Crystal & Symmetry & System & Theory & Remark & (V$_{alloy}$ − V$_{host}$) per Y atom [Å^3] \\
\hline
W & Im-3m & ordered substitutional alloy with Y occupying 1/16 of the W sites, W$_{15}$Y cell in Pm-3m, no net charge & r²SCAN & good to about 1 Å³ & 6.6 \\